Ge$_{9}$C (space group R3m, #160), uniaxial strain ε = -1.6% along [0001]
functional: DFT-PBEsol
V/N: 20.5 Å^3/atom

Sc$_{6}$Ga$_{2}$O (space group Fm$\bar{3}$m, #225), cell parameters taken from Sc$_{6}$Al$_{2}$O
functional: rev-vdW-DF2
density of states within about 0.2 eV of the Fermi energy: 1.061 states/eV per atom

K$_{2}$InH$_{5}$ (space group P4/mmm, #123)
functional: SevenNet-0 (machine-learned potential)
remark: without LO-TO splitting
maximum zone-center phonon frequency (no LO-TO splitting): 1359 cm-1

Cu$_{2}$Ag (space group Fd$\bar{3}$m, #227), cell parameters taken from Cu$_{2}$In
functional: DFT (LDA)
calculated band-gap energy: 0.00 eV

ordered Mg$_{0.25}$Hg$_{0.75}$S (space group P3m1, #156), [1$\bar{1}$00]–[0001] shear strain: +6.75%
functional: DFT-HSE06
calculated E$_{g}$ (direct): 0.945 eV
strain-induced change in total energy: 5.688 meV per atom
shear stress: 1.077 GPa

Rb$_{3}$NbSe$_{3}$Te (space group R3m, #160)
functional: DFT-r2SCAN
relative permittivity ε$_{r}$ (electronic contribution, averaged over directions): 4.118
long-wavelength refractive index n$_{∞}$ averaged over polarisation directions: 2.029
Δn (n$_{e}$ − n$_{o}$): 0.011

Mn$_{3}$Rh (space group Pm$\bar{3}$m, #221)
functional: GW (G₀W₀@PBE)
density of states within about 0.2 eV of the Fermi energy: 1.392 states/eV per atom
⟨v$_{F}$⟩: 2.865 10⁵ m/s

ordered MoSb$_{0.5}$P$_{0.5}$ (space group Pmn2$_{1}$, #31)
functional: r2SCAN+SOC
formation energy per atom: -0.20 eV atom⁻¹

WPt$_{2}$Cu (space group P4/mmm, #123), biaxially strained by +1.5% in the (100) plane
functional: DFT-PBEsol
calculated band-gap energy: 0.00 eV

Y$_{4}$AgAl$_{3}$ (space group I4/mmm, #139)
functional: PET-OMat-S (machine-learned potential)
bulk modulus B: 63 GPa

CoFeO$_{3}$ (space group R3c, #161)
functional: MS1
remark: doubtful: it includes the strain energy of another functional's geometry
formation energy per atom: -1.42 eV atom⁻¹

LiBiF$_{6}$ (space group P312, #149)
functional: DFT-HSE06
lowest ω$_{opt}$(Γ) (< 0 if imaginary): 109.5 cm-1

FeIr$_{2}$Rh (space group I$\bar{4}$m2, #119)
functional: DFT-HSE06
polycrystalline shear wave velocity: 3.066 km s⁻¹
Debye temperature from elastic wave velocities: 425.4 K

Ba2BiNbO6 (space group R-3), -2% biaxial strain in the (0001) plane
functional: DFT-r2SCAN
lowest ω$_{opt}$(Γ) (< 0 if imaginary): -63.32 cm-1
relative permittivity ε$_{r}$ (electronic contribution, averaged over directions): 5.445
long-wavelength refractive index n$_{∞}$ averaged over polarisation directions: 2.333
Δn (n$_{e}$ − n$_{o}$): -0.003

AuCrS₂ (space group No. 166)
functional: r2SCAN50
net spin moment: 0.00 μB/atom

MnFe$_{2}$Pd$_{3}$ (space group P4/mmm, #123), cell parameters taken from MnFe$_{2}$Co$_{3}$
functional: DFT-PBEsol
mean nearest-neighbour (NN) spacing: 2.431 angstrom
average distance from the Pd site to the atoms in its nearest-neighbour shell: 2.563 angstrom